DFT results

Crystal	Space group	System	Method	Computed energy gap [eV]
monoclinic KAsP₂O₇	#15	no spin	r2SCAN	5.5
monoclinic Cu₂Ta₄O₁₁	#15	-	r²SCAN+U	2.1
monoclinic Ag₂MgSnSe₄	#7	-	HSE06	1.4
orthorhombic AlC₂P	#26	-	DD-r²SCANH	2.7
tetragonal Ba₇(O₂)₈	#139	-	r²SCAN+rVV10	0.0
monazite-type calcium sulfate	-	-	r²SCAN+rVV10	7.1
orthorhombic Cs₂SiO₂F₂	#62	-	HSE06	5.9
monoclinic aluminum orthoborate (AlBO₃)	#15	-	GW (G₀W₀@r²SCAN)	8.6